r2SCAN+rVV10 gives the etch step (*Si)2SiBr2 + F2(g) → (*Si)SiBr2F + *SiF (F2 breaking the Si-Si back bond; once the site has reacted with 1 Br2) on Br-Si(100) surface (2×1, 1 Br on each dimer atom) (1.18 nm² cell) (remark: not checked against measurements; includes the strain of a crowded layer; one ligand starts as a bridge to another atom; other bonds change too) an E(product) − E(separated reactants) of -8.26 eV.
HSE06 gives a Si vacancy near the interface of SiO2 on Si(111) (1.5 Å into the Si from interface 2, at a site bonded to 4 Si, Fermi level at the VBM of Si, against Si) (remark: one site in one model; the defect moves or rebonds away from this site; not checked against measurements) a defect formation energy in charge state +2 of 3.93 eV and a defect formation energy in charge state +1 of 3.57 eV.
HSE06 at r2SCAN's lattice gives the (Si(Hf)–F(O)) defect complex in ordered Hf₀.₅Zr₀.₅O₂ (Pc) (polar orthorhombic phase, Hf and Zr in alternate (001) planes, charge +1, at a 3-fold site of O, C1 symmetry, local vibrational mode: the 3rd highest of 3, mostly of atoms other than the defect's Si and F) (remark: its lab check passed, but had no case like this) a vibrational frequency in the harmonic approximation of 857 1/cm.
GGA-PBEsol predicts that sphalerite-type AlN with Sr and Hf occupying 12.5% and 12.5% of the cation sublattice, respectively (stress-free, one quasi-random Al36Sr6Hf6N48 cell) (remark: not checked against measurements) has an energy referenced to the wurtzite polymorph of 68.9 meV per formula unit.